Task: estimate the DFT-r2SCAN result for a (0 0 1)-oriented CaNiSi<sub>2</sub> surface in No. 63 (thickness t = 5.8 Å).
Answer: surface energy γ 1.35 J/m^2

Task: estimate the OFR2 result for a (1 0 0)-oriented Ca<sub>2</sub>Pd<sub>3</sub> surface in No. 127 (thickness t = 14.0 Å) (remark: doubtful: it includes the strain energy of another functional's geometry).
Answer: surface energy γ 0.97 J/m^2

Q: What does WC give for a (10-10)-oriented Hf<sub>6</sub>VAs<sub>2</sub> surface in No. 189 (thickness t = 19.1 Å) (remark: doubtful: it includes the strain energy of another functional's geometry)?
A: The surface energy γ is 1.74 J/m^2.

Task: estimate the DFT-PBEsol result for a (1 0 0)-oriented ScZrIn surface in No. 107 (thickness t = 8.2 Å).
Answer: surface energy γ 1.63 J/m^2

Task: estimate the DFT-r2SCAN result for a (1 1 0)-oriented Y<sub>3</sub>NbRu<sub>4</sub> surface in No. 123 (thickness t = 9.3 Å).
Answer: surface energy γ 1.75 J/m^2

Q: What does DFT-r2SCAN give for a (0001)-oriented Ba<sub>3</sub>SrPt<sub>3</sub> surface in No. 148 (thickness t = 12.0 Å)?
A: The surface energy γ is 0.40 J/m^2.

Q: What does HSE03 give for the (001) surface of Y5Bi4S in I4/m (12.3 Å film) (remark: doubtful: it includes the strain energy of another functional's geometry)?
A: The surface energy γ is 0.44 J/m^2.

Task: estimate the WC result for the (10-10) surface of Ca3RhIn3Ge2 in P-62m (12.7 Å film) (remark: doubtful: it includes the strain energy of another functional's geometry).
Answer: surface energy γ 1.00 J/m^2